DFT results

Task: estimate the r2SCAN+rVV10 result for NbSn2S3Se3 [R3].
Answer: crystallographic density Dx 4.998 g/cm3, ⟨dNN⟩ 2.534 Å, unit cell dimension a 6.510 Å, c-axis lattice parameter 18.02 Å and mean bond length between the Nb site and its 6 nearest neighbours 2.555 Å

Task: estimate the PBEsol result for Ag6InSn2 [C2/m].
Answer: crystallographic density Dx 9.253 g/cm3, ⟨dNN⟩ 2.787 Å, unit cell dimension a 8.896 Å, unit-cell edge length b 4.670 Å, conventional unit cell angle β 110.0 degrees and first-shell ⟨d⟩ at the Ag site 2.916 Å

Q: What does r²SCAN give for Cr2WCo5 [Cmmm] (remark: doubtful)?
A: The crystallographic density Dx is 10.35 g/cm3, the ⟨dNN⟩ is 2.478 Å, the unit cell dimension a is 7.295 Å, the unit-cell edge length b is 7.525 Å, the c-axis lattice parameter is 3.405 Å and the mean bond length between the W site and its 12 nearest neighbours is 2.589 Å.

Task: estimate the r²SCAN result for PbNbNO2 [P4/mmm].
Answer: crystallographic density Dx 8.588 g/cm3, ⟨dNN⟩ 2.190 Å, unit cell dimension a 4.025 Å, c-axis lattice parameter 4.131 Å and mean bond length between the Nb site and its 6 nearest neighbours 2.030 Å